Simulation summary

Calculations on the reaction H2* → 2 H* on Al-terminated θ-CuAl2(001) precovered with 7.5 I per nm² (1.46 nm² cell) with harmonic transition-state theory on rev-vdW-DF2 (remark: this method missed its lab check on clean surfaces' barriers; the surface itself rearranges; the layer rearranges into a higher form than its reference, and a lower one may exist; may include a further rebuilding of the surface) yield a log10(k1/s⁻¹), forward step, T = 200 °C of -2.8, a log10(k1/s⁻¹), forward step, T = 300 °C of -0.8, a log10(k1/s⁻¹), forward step, T = 400 °C of 0.7, a log10 of the reverse rate constant in s⁻¹ at 300 °C, per site at unit coverages of 3.8 and a log10 γ (reaction probability per gas-phase collision with the surface, no blocking by the layer, 300 °C) of -11.8.

Calculations on the reaction HCOOH* → COOH* + H* on Rh(111) precovered with 1.9 acac per nm² (1.57 nm² cell, acac: acetylacetonate) with harmonic transition-state theory on rev-vdW-DF2 (remark: this method missed its lab check on clean surfaces' barriers) yield a log10(k1/s⁻¹), forward step, T = 200 °C of 9.5, a log10(k1/s⁻¹), forward step, T = 300 °C of 10.0, a log10(k1/s⁻¹), forward step, T = 400 °C of 10.4 and a log10 of the reverse rate constant in s⁻¹ at 300 °C, per site at unit coverages of 3.0.

With harmonic transition-state theory on RPBE//rev-vdW-DF2, we obtain for the reaction Ru(EtCp)(dmpd)* → Ru(EtCp)* + dmpd* on Ru(10-15) precovered with 5.9 CO per nm² (1.69 nm² cell, dmpd: 2,4-dimethylpentadienyl) (remark: the barrier may be too high, as the path starts above the reactants' lowest state; only an estimate, as no saddle converged; may be too fast, as any rise to the separated fragments isn't counted; the reactant is unbound in this method, so this means little) a log10(k1/s⁻¹), forward step, T = 200 °C of 13.0, a log10(k1/s⁻¹), forward step, T = 300 °C of 13.1 and a log10(k1/s⁻¹), forward step, T = 400 °C of 13.1.

With harmonic transition-state theory on r2SCAN+rVV10//rev-vdW-DF2, we obtain for the reaction Nb(CH3)3Cl2* → Nb(CH3)3Cl* + Cl* on Si-terminated NbSi2(10-12) precovered with 7.8 Cl per nm² (1.53 nm² cell) (remark: the same calculation in rev-vdW-DF2 missed its lab check on clean surfaces' barriers; the surface itself rearranges; an adsorbed state may be short-lived; the layer has a lower arrangement that the search missed; the layer rearranges into a higher form than its reference, and a lower one may exist; may be too fast, as any rise to the separated fragments isn't counted) a log10(k1/s⁻¹), forward step, T = 200 °C of -30.9, a log10(k1/s⁻¹), forward step, T = 300 °C of -24.0 and a log10(k1/s⁻¹), forward step, T = 400 °C of -19.1.